Calculated properties

formula	space group	system	functional	remark	highest zone-center phonon [cm⁻¹]
Ti2CrN	R-3m	-	PET-OMat-S (machine-learned potential)	without LO-TO splitting	571
MnCaF₆	R3̄, #148	-4.5% axial strain in the [0001] direction	DFT-PBEsol	without LO-TO splitting	632
PtNb	Pmma, #51	-	SG4	without LO-TO splitting	217
AlB2-type zirconium boride	-	biaxial ε∥ = +1%, (101̄0) plane	MACE-MPA-0 (machine-learned potential)	without LO-TO splitting	724
ordered Ta₁.₅Nb₀.₅CN	Pmm2, #25	-	PET-OMat-S (machine-learned potential)	without LO-TO splitting	595
K2ScH5	P4/mmm	-	SevenNet-0 (machine-learned potential)	without LO-TO splitting	1509
AuIn3As2Te2	P-4m2	on the lattice of AgIn3As2Te2	PET-OMat-S (machine-learned potential)	without LO-TO splitting	194
ordered Mg₀.₂₅Cd₀.₇₅O	P4̄3m, #215	-	PET-OMAD-S (machine-learned potential)	without LO-TO splitting	493
CuRuHf₂	Fm3̄m, #225	+0.8% axial strain in the [110] direction	PET-OMAD-S (machine-learned potential)	without LO-TO splitting	158
Al₂RuTi	F4̄3m, #216	at 8 GPa	B1WC	without LO-TO splitting	414
Pd₂CaAsP₃	Imm2, #44	+2.4% biaxial strain in (001), no Poisson relaxation	BEEF-vdW	without LO-TO splitting	442
MoVS2Se2	P3m1	at 4 GPa	rVV10	without LO-TO splitting	414